Computed values

r²SCAN run on amorphous In-Ga-Zn-O (In:Ga:Zn = 1:3:2), O atom (bonded to 1 Ga and 2 Zn; 1.68 Å from the defect) at an O vacancy holding two H (charge +2; as one H on metal and a hydroxyl; the missing O was bonded to 2 Ga and 2 Zn; nearest metals Zn at 1.5 Å, Ga at 1.9 Å, Zn at 2.2 Å, Ga at 2.3 Å and Ga at 3.3 Å) (remark: such values missed their lab check; a learned potential made the glass; the sign means little, as η is near 1) finished: quadrupole coupling C_Q of ¹⁷O = 3.70 MHz, field-gradient asymmetry η = 0.91
r²SCAN run on amorphous In-Ga-Zn-O (In:Ga:Zn = 3:2:1), O atom (bonded to 2 In, 1 Ga and 1 Zn; 2.50 Å from the defect) at interstitial H (charge -1; as H on metal; nearest metals Ga at 1.7 Å, Ga at 1.9 Å, Ga at 2.8 Å, Ga at 2.9 Å and In at 3.3 Å) (remark: such values missed their lab check; a learned potential made the glass; usually not the lowest form at this charge) finished: quadrupole coupling C_Q of ¹⁷O = -2.06 MHz, field-gradient asymmetry η = 0.86
r²SCAN with semicore states run on a-Ga2O3, O atom (bonded to 4 Ga at 1.92 to 2.07 Å), undefected host, quenched structure no. 6 (remark: such values missed their lab check; a learned potential made the glass) finished: quadrupole coupling C_Q of ¹⁷O = 2.49 MHz
LAK on r²SCAN geometries run on amorphous Ga-Zn oxide (Ga:Zn = 1:1), O atom (bonded to 2 Ga and 1 Zn; to 2 Ga and 2 Zn without the defect; 3.58 Å from the defect) at interstitial H (charge -1; as a hydroxyl; nearest metals Zn at 2.4 Å, Zn at 2.5 Å, Ga at 2.6 Å, Zn at 2.7 Å and Ga at 2.9 Å) (remark: such values missed their lab check; a learned potential made the glass; metals trap two of the electrons) finished: quadrupole coupling C_Q of ¹⁷O = 3.81 MHz
r²SCAN run on amorphous Ga-Zn oxide (Ga:Zn = 1:5), O atom (bonded to 2 Ga and 1 Zn; 3.05 Å from the defect) at an O vacancy holding one H (charge +1; as H on metal; the missing O was bonded to 1 Ga and 3 Zn; nearest metals Ga at 1.8 Å, Zn at 2.0 Å, Zn at 2.5 Å, Zn at 2.7 Å and Ga at 3.2 Å) (remark: such values missed their lab check; a learned potential made the glass) finished: quadrupole coupling C_Q of ¹⁷O = 4.71 MHz, field-gradient asymmetry η = 0.64
r²SCAN with semicore states run on amorphous In-Ga-O with In:Ga = 3:1, O atom (bonded to 1 In and 1 Ga at 1.80 to 2.07 Å), undefected host, quenched structure no. 8 (remark: such values missed their lab check; a learned potential made the glass) finished: quadrupole coupling C_Q of ¹⁷O = -5.75 MHz
HSE06 on r²SCAN geometries run on amorphous In-Zn-O with In:Zn = 1:2, O atom (bonded to 1 In and 2 Zn; to 1 In and 3 Zn without the defect; 2.81 Å from the defect) at an O vacancy holding one H (charge +1; as H on metal; the missing O was bonded to 1 In and 3 Zn; nearest metals Zn at 1.9 Å, Zn at 2.0 Å, In at 2.3 Å, Zn at 2.6 Å and Zn at 3.4 Å) (remark: such values missed their lab check; a learned potential made the glass) finished: quadrupole coupling C_Q of ¹⁷O = -1.80 MHz
LAK on r²SCAN geometries run on amorphous In-Zn-O with In:Zn = 1:3, O atom (neighbours Zn at 1.94 Å (which has 4 O), Zn at 1.96 Å (4 O), Zn at 2.01 Å (4 O), Zn at 2.01 Å (3 O); 2.4 Å from the defect) at an O vacancy (charge 0; the missing O was bonded to 2 In and 1 Zn; nearest metals Zn at 1.2 Å, In at 1.9 Å, In at 2.1 Å, Zn at 3.2 Å and Zn at 3.4 Å) (remark: such values missed their lab check; a learned potential made the glass) finished: quadrupole coupling C_Q of ¹⁷O = -1.26 MHz, field-gradient asymmetry η = 0.76